Simulation summary

Task: estimate the GGA-PBEsol result for Zr4RhCu (space group I422).
Answer: ρ_ph(300 K) along the most conductive axis 86.71 μΩ cm, maximum-to-minimum directional resistivity ratio 1.29, ρ_ph(77 K) from Ziman's resistivity formula 18.71 μΩ cm, temperature coefficient of the phonon-limited resistivity at 300 K 0.351 % per K, electron mean free time in the Drude model at 300 K 5.0 fs and DFT-PBEsol intraband plasma frequency 3.11 eV

Q: What does PBEsol, harmonic give for Ag2BaSn2 (space group I4/mmm, #139) (element: Ba)?
A: The lowest Γ-point optical phonon frequency (PBEsol, negative if imaginary) is -5 cm⁻¹, the PBEsol maximum zone-center phonon frequency without the nonanalytic term is 157 cm⁻¹, the PBEsol-calculated frequency of the lowest-lying cell-doubling phonon (negative for an unstable mode) is -6 cm⁻¹ and the highest phonon frequency calculated with PBEsol is 169 cm⁻¹.

Q: What does HSE06 give for ClI2Sc (space group C2/m, #12)?
A: The theoretical energy gap is 3.07 eV.

Q: What does r²SCAN give for AgBrF4 (space group C2/m, #12)?
A: The r2SCAN high-frequency relative permittivity is 3.32.